At the r2SCAN+rVV10 level, SnIn4Sb4 (I4/m) shows a calculated band gap of 0.0 eV.